La2SnI2 (space group P-3m1, trigonal); LDA (remark: doubtful: the gap is so narrow that the bands may be crossed or inverted); computed direct band gap 0.229 eV
InAlSb2 (space group Cm), Pb substituting for In, 1 in 9; r²SCAN; a 6.373 Å; lattice constant b 5.730 Å; cell parameter along the c axis 6.355 Å; average distance from the dopant site to its 10 nearest neighbors 3.398 Å; relative change in mean atomic volume 0.995 %